Ca3Ga2P4 (C2/c): theory against experiment

Density: calculated: HSE06 3.16 g/cm³; r²SCAN+rVV10 3.21 g/cm³; r2SCAN 3.18 g/cm³ | expt.: 3.174 g/cm³ (monoclinic, single crystal, 200 K, X-ray density)